Computed values

Compound  Symmetry  Method  Colour CIELAB (L*)  Colour CIELAB (a*)  Colour CIELAB (b*)  Colour CIELAB (C*)
CuMgPdSc  F-43m  r2SCAN  72  13  6  15
Ba3Li2O6Ta  P-3m1  r2SCAN  38  -1  -4  4
AuRuTa2  I4/mmm  r2SCAN  83  -2  5  5
La3Ni2Sn2  Immm  r2SCAN  74  -2  3  4